DFT results

crystal	case	functional	remark	result
Ag on W's site in amorphous W2N	mean over sites	PBEsol on r²SCAN geometries	not checked against measurements; a learned potential made the glass; only 2 sites gave a value; sites were chosen for an easy hop of the host's atom	binding energy to a neighbouring W vacancy (positive if they attract) 0.28 eV
substitutional V on the W site in amorphous Ta₄₀W₃₅Si₂₅	mean across local environments, one per site	RPBE on r²SCAN geometries	not checked against measurements; a learned potential made the glass; only 2 sites gave a value; sites were chosen for an easy hop of the host's atom	binding energy to a neighbouring W vacancy (positive if they attract) 0.04 eV
substitutional Bi on the W site in amorphous W₅₀Si₂₀N₃₀	mean across local environments, one per site	RPBE on r²SCAN geometries	not checked against measurements; a learned potential made the glass; some hops differ from the host atom's; only 1 site gave a value; sites were chosen for an easy hop of the host's atom	binding energy to a neighbouring W vacancy (positive if they attract) 1.89 eV
Ti on W's site in amorphous W39Si23N38	mean over sites	r²SCAN	not checked against measurements; a learned potential made the glass; sites were chosen for an easy hop of the host's atom	binding energy to a neighbouring W vacancy (positive if they attract) -0.24 eV; barrier to hop into a neighbouring W vacancy 0.90 eV; activation energy of the vacancy hop relative to W's own (barrier difference less binding) -0.33 eV
substitutional Nb on the W site in amorphous W₅₀Si₂₀N₃₀	mean across local environments, one per site	RPBE on r²SCAN geometries	not checked against measurements; a learned potential made the glass; some hops don't start from their lowest state; sites were chosen for an easy hop of the host's atom	binding energy to a neighbouring W vacancy (positive if they attract) 0.20 eV; barrier to hop into a neighbouring W vacancy 0.93 eV; activation energy of the vacancy hop relative to W's own (barrier difference less binding) -0.48 eV
Ti on W's site in amorphous Ni55W45	mean over sites	PBEsol on r²SCAN geometries	not checked against measurements; a learned potential made the glass; only 1 site gave a value; sites were chosen for an easy hop of the host's atom	binding energy to a neighbouring W vacancy (positive if they attract) 0.03 eV; barrier to hop into a neighbouring W vacancy 0.33 eV
substitutional Bi on the W site in amorphous W₆₄B₂₀N₁₆	mean across local environments, one per site	PBEsol on r²SCAN geometries	not checked against measurements; a learned potential made the glass; only 1 site gave a value; sites were chosen for an easy hop of the host's atom	binding energy to a neighbouring W vacancy (positive if they attract) 1.40 eV